Compound, Space group, Case, Theory, Calculated VBM–CBM gap [eV]
SbPS4, C2221, "(110) surface, 5.4 Å film", HISS+SOC, 3.61
SbP, R3m, -, HISS, 0.00
monoclinic YWN3, C2/m, "(010) face, d_slab = 7.1 Å", HSE06, 1.92
tetragonal CaAg2GaS4, I-42m, "(100) face, d_slab = 10.2 Å", HSE06, 0.00
monoclinic Sb3AsSe6, P21/m, "atomically thin sheet, number of layers: 2", HISS, 1.04
orthorhombic ordered PbS0.8Te0.2, Immm, "(001) face, d_slab = 10.6 Å", HSE06, 0.16
trigonal BaLa2Se3, P-3m1, "(10-10) face, d_slab = 11.3 Å", AM05, 0.00
Ba2AlSiP, P21/m, "(010) surface, 17.3 Å film", HSE06, 0.61